Calculated properties

InTe(101) surface (I4/mcm, No. 140), slab thickness = 10.8 Å | DFT-PBEsol | mean nearest-neighbour distance: 2.884 Å | z<sub>max</sub> − z<sub>min</sub> of the slab's atomic positions: 8.998 Å | minimum interatomic distance: 2.675 Å
YPd2ZnGa2 (P-3m1), (11-20) surface, 8.5 Å film | DFT-r2SCAN | mean nearest-neighbour distance: 2.606 Å | z<sub>max</sub> − z<sub>min</sub> of the slab's atomic positions: 6.745 Å | minimum interatomic distance: 2.460 Å